crystal	space group	system	lab value	theory	remark	result
NaCl-type holmium monoselenide	-	-	-	GGA-PBEsol	-	resistivity at 300 K of a square wire 8 nm wide 35.1 μΩ cm
kesterite-type CZTSe	-	-	-	r²SCAN+rVV10	-	magnetic moment 0.00 μB/atom
TbFe6Al6	Immm	-	-	r²SCAN	4f moments left out; the magnetic order is undecided	magnetic moment 0.95 μB/atom
BiMn2O2(PO4)	Pnma	-	-	r²SCAN+U	-	shear modulus 37 GPa; Young's modulus 98 GPa
AlAu₂Y	P6₃/mmc	-	-	r²SCAN	-	shear modulus 48 GPa; Young's modulus 126 GPa
PdHo₂BaO₅	P4/mbm	-	-	a model fitted to full electron-phonon transport (PBEsol, on bands fitted to HSE06's)	-	best power factor with electrons, as a mean over directions, by a model fitted to full matrix elements 2.4 μW/(cm K²)
MoYN₃	C2/c	-	-	r²SCAN, without spin-orbit coupling, over all directions	-	electron effective mass 1.64 m_e
Zn₃Mg₂SeS₄	Cmc2₁	-	-	TASK	-	calculated excess of the least direct gap over the band gap in TASK 0.00 eV
(010) Rh₂NiMg₃ surface	Cmmm	no spin	-	GGA-PBEsol	-	work function 4.25 eV
PbTl₂S₂	P3̄m1	-	-	r²SCAN	-	formation energy -0.53 eV/atom
orthorhombic tungsten hexafluoride	-	-	density 4.56 g/cm³ (orthorhombic)	r²SCAN+rVV10	-	density 5.23 g/cm³; energy above competing phases -531 meV/atom; cohesive energy 4.87 eV/atom
Sr2IrO4	I4/mmm	(100) surface	-	r²SCAN	-	work function 3.80 eV
Cd₂GeSiP₄	I4̄	temperature: 300, mass of: Cd, mass: 24.3	-	Boltzmann equation in r²SCAN, with Cd's mass set to 24.3	-	mean lattice thermal conductivity at 300 K by the Boltzmann equation in r2SCAN, with one element's mass changed 21.83 W/(m K); lattice thermal conductivity in its best direction at 300 K by the Boltzmann equation in r2SCAN, with one element's mass changed 22.42 W/(m K); lattice thermal conductivity in its worst direction at 300 K by the Boltzmann equation in r2SCAN, with one element's mass changed 21.53 W/(m K); ratio of the best direction's lattice thermal conductivity to the worst's at 300 K by the Boltzmann equation in r2SCAN, with one element's mass changed 1.04; mean lattice thermal conductivity with one isotope of each element at 300 K by the Boltzmann equation in r2SCAN, with one element's mass changed 22.41 W/(m K); mean width of the phonons, as a share of their frequency, at 300 K by the Boltzmann equation in r2SCAN, with one element's mass changed 0.76 %
CdMg₂Te₃	Imm2	temperature: 600, bands: hse06, carriers: electrons, doping: 19	-	strained cells' levels (r²SCAN, without spin-orbit coupling)	-	electrons' deformation potential 4.0 eV
CdPb₃Se₄	R3̄m	-	-	vdW-DF3-opt2	-	density 7.92 g/cm³; energy above competing phases 24 meV/atom
Li₂PtH₆ (lithium hexahydridoplatinate(IV))	Fm3̄m	-	-	r²SCAN	-	shear modulus 25 GPa; Young's modulus 61 GPa